The recoil ejection of Si(SiH)F2 from the surface of (111) face of silicon with every top atom singly terminated by hydrogen and a subsequent HF loading of 1.7 nm⁻² (COM kick to Si(SiH)F2 along the outward normal, E_recoil = 24.88 eV, 3 Si-Si bonds to slab, group's Si at depth 2.98 Å from topmost atom, A_cell = 1.15 nm², T = 0 K, one run) was studied in r2SCAN molecular dynamics, where its E_kin,⊥(Si(SiH)F2) at t = 63.56 fs equals 6.39 eV and its E_kin,⊥(Si(SiH)F2) at t = 74.91 fs equals 6.46 eV.